Calculated properties

formula & symmetry & case & functional & remark & IP [eV] \\
\hline
rhombohedral potassium hexafluorophosphate (KPF$_{6}$) & R$\bar{3}$ & (11$\bar{2}$0) slab, 14.6 Å slab & HSE06 & - & 10.9 \\
MgZrN$_{2}$ & - & slab cut parallel to the (001) plane, ~11 Å thick ({11-20} of the parent hexagonal lattice), outermost Mg replaced by Cd & r²SCAN & - & 4.0 \\
tetragonal GaMoO$_{4}$F & P4/nmm & (100) slab, 13.6 Å slab & r²SCAN & - & 8.4 \\
Na2PtS2 & Immm & (010) surface, 13.2 Å film & HISS+SOC & - & 5.8 \\
cotunnite (lead chloride) & Pnma & (110) slab, 5.4 Å slab & mTASK & - & 7.2 \\
trigonal Ba$_{2}$SnTe$_{3}$ & P$\bar{3}$m1 & (11$\bar{2}$0) slab, 7.1 Å slab & HSE06 & - & 3.8 \\
CaMgF4 & C2/c & (110) surface, 9.6 Å film & r2SCAN+D4 & - & 7.6 \\
InNiO3 & Pnma & (001) surface, 5.1 Å film & HSE06 & - & 7.2 \\
monoclinic SbGaSe$_{2}$Te & Pm & two-dimensional (2D) nanosheet, 1 ML & rev-vdW-DF2 & doubtful & 5.6 \\
monoclinic W$_{4}$MoS$_{7}$Se$_{3}$ & Cm & two-dimensional (2D) nanosheet, 1 ML & HSEsol+SOC & doubtful & 5.8 \\
monoclinic zinc tungstate (ZnWO$_{4}$) & P2$_{1}$/c & (010) slab, 9.3 Å slab & r2SCAN+SOC & - & 7.8 \\
monoclinic Mo$_{2}$SSe$_{2}$Te & Cm & two-dimensional (2D) nanosheet, 2 layers thick & r2SCAN+rVV10 & doubtful & 5.5 \\